[vdW-DF-cx] rhombohedral Ti2Zr2HfN5 (space group R3m, #160), -0.75% biaxial strain in the (0001) plane: near-Fermi-level density of states (DOS, window half-width ≈ 0.2 eV) = 0.362 states/eV per atom